{"formula": "MnPt5", "sg": "P2/m", "xc": "PBEsol", "net spin moment [μB/atom]": 0.8}
{"formula": "Sc₄RuAg₃", "sg": "#123", "xc": "HSE06", "wavenumber of the lowest-lying optical phonon at the Brillouin zone centre (negative if imaginary) [1/cm]": 63.66}
{"formula": "Pb₄CdS₃Se₂", "sg": "#107", "xc": "r2SCAN+rVV10", "volume [Å³ per atom]": 26}
{"formula": "TaV2MoO6", "sg": "R3", "xc": "r²SCAN", "remark": "doubtful", "a-axis lattice constant [Å]": 5.102, "unit cell dimension c [Å]": 14.65, "density [g/cc]": 7.159, "mean NN distance [Å]": 2.027, "shortest O–neighbor distance in the first coordination shell [Å]": 1.961, "maximum first-shell bond length around oxygen [Å]": 2.157}
{"formula": "ZnAt2", "sg": "P42/nmc", "xc": "rVV10", "second-order elastic constant C33 [GPa]": 22.42, "second-order elastic constant C44 [GPa]": 9.51, "Hill-averaged Poisson ratio": 0.312}
{"formula": "Ga₂Sb₂S₃Te₃", "sg": "#166", "xc": "rVV10", "formation enthalpy [eV atom⁻¹]": -0.2}
{"formula": "CaCdAsH", "sg": "P63mc", "case": "+1.5% uniaxial strain along [11-20], other dimensions held", "xc": "GAM", "theoretical bandgap energy [eV]": 1.0}
{"formula": "CdCo₂P₂", "sg": "#139", "case": "under biaxial strain of +1.5% in the (100) plane", "xc": "PBEsol", "DOS near E_F (about ±0.2 eV) [states/eV per atom]": 0.615, "E(ε) − E(0) [meV per atom]": 4.640, "mean in-plane stress (negative in compression) [GPa]": 3.714}
{"formula": "SnSe", "sg": "#42", "case": "at p = 4 GPa", "xc": "HSE06", "theoretical bandgap energy [eV]": 0.0, "observed": "SnSe (orthorhombic distorted rock salt) at ambient pressure: band gap 0.9 eV (300 K, indirect)"}
{"formula": "CdHgZn₂Te₄", "sg": "#156", "xc": "PBEsol", "wavenumber of the lowest-lying optical phonon at the Brillouin zone centre (negative if imaginary) [1/cm]": 19.90, "orientation-averaged phonon thermal conductivity at 300 K [W m-1 K-1]": 2.032, "κ_L (⊥ c, 300 K) [W m-1 K-1]": 2.387, "κ_l,avg (300 K, no isotope scattering) [W m-1 K-1]": 2.061}
{"formula": "Zn₂Sc₆O", "sg": "#225", "case": "lattice parameters set to Mg₂Sc₆O values", "xc": "MACE-MPA-0 (machine-learned potential)", "wavenumber of the lowest-lying optical phonon at the Brillouin zone centre (negative if imaginary) [1/cm]": -70.56}
{"formula": "Ga₂Al₂PSb₃", "sg": "#160", "xc": "LDA", "theoretical bandgap energy [eV]": 0.0}
{"formula": "PbGeSi₄", "sg": "#8", "xc": "HISS", "theoretical bandgap energy [eV]": 0.7}
{"formula": "K₂YScTe₄", "sg": "#10", "xc": "PBEsol+D3(BJ)-ATM", "remark": "doubtful", "effective mass of electrons [m_e]": 0.48}
{"formula": "HfZrS2Te2", "sg": "P-3m1", "case": "+1% biaxial strain in the (0001) plane", "xc": "r²SCAN", "theoretical bandgap energy [eV]": 0.0}
{"formula": "Ba₄Tl₃InP₄", "sg": "#8", "xc": "r²SCAN", "remark": "doubtful", "⟨ε_∞⟩": 11.14, "directionally averaged long-wavelength refractive index": 3.338}
{"formula": "HfTiO4", "sg": "I41md", "xc": "PBEsol", "volume [Å³ per atom]": 11}
{"formula": "rock-salt InN", "case": "under biaxial strain of -2.4% in the (110) plane", "xc": "rSCAN", "E(ε) − E(0) [meV per atom]": 18.52, "mean in-plane stress (negative in compression) [GPa]": -10.01}
{"formula": "TaNb₂Cr₂Mo", "sg": "#65", "case": "under biaxial strain of -1.2% in the (010) plane", "xc": "HSE06", "DOS near E_F (about ±0.2 eV) [states/eV per atom]": 0.572, "E(ε) − E(0) [meV per atom]": 6.244, "mean in-plane stress (negative in compression) [GPa]": -5.654}
{"formula": "Mg₂PbSiSb₄", "sg": "#82", "xc": "PBEsol", "wavenumber of the lowest-lying optical phonon at the Brillouin zone centre (negative if imaginary) [1/cm]": 32.65}
{"formula": "Sn₄SSeTe₂", "sg": "#166", "case": "at p = 1.5 GPa", "xc": "PET-OMat-S (machine-learned potential)", "wavenumber of the lowest-lying optical phonon at the Brillouin zone centre (negative if imaginary) [1/cm]": 12.46}
{"formula": "LiZn2InO4", "sg": "I-42m", "xc": "PBEsol", "theoretical bandgap energy [eV]": 1.0}
{"formula": "Pb₃Sn₂SeTe₄", "sg": "#107", "xc": "PET-OMAD-S (machine-learned potential)", "formation enthalpy [eV atom⁻¹]": -0.4}
{"formula": "Ga2SSe2", "sg": "Imm2", "case": "+2% biaxial strain in the (001) plane", "xc": "r²SCAN", "volume [Å³ per atom]": 25}